* monoclinic CdPbSn₂Te₄(010) surface in C2/m, monoclinic, 6.6 Å thick layer: r2SCAN surface energy per unit area 0.35 J/m^2
* tetragonal Mo₆W(001) surface in I4/mmm, tetragonal, 11.0 Å thick layer: HSE06 calculated E_gap 0.00 eV
* tetragonal Au₄PtY₅(110) surface in P4/mmm, tetragonal, 10.0 Å thick layer: r2SCAN N(E) within ~0.2 eV of E_F 0.750 states/eV per atom
* tetragonal CrGeO₄(110) surface in I4₁md, tetragonal, 8.8 Å thick layer: PBEsol calculated E_gap 0.00 eV
* spinel titanium disulfide, Ta_Ti, 1 of 16 replaced: mBEEF (remark: doubtful: it includes the strain energy of another functional's geometry) substitution energy E_sub 0.91 eV
* tetragonal Pt₄Ru₅(110) surface in I4/mmm, tetragonal, 11.5 Å thick layer: OFR2 N(E) within ~0.2 eV of E_F 1.035 states/eV per atom
* monoclinic I₆LuSb in C2, monoclinic, Br_I (site 3 of 3), 1 of 24 replaced: HSE06+D3(BJ) substitution energy E_sub -0.30 eV
* monoclinic Pd₇Pt₅ in Cm, monoclinic, Vac_Pt[0] (site 2 of 5), simulation box of 36 atoms: PBEsol N(E) within ~0.4 eV of E_F 1.561 states/eV per atom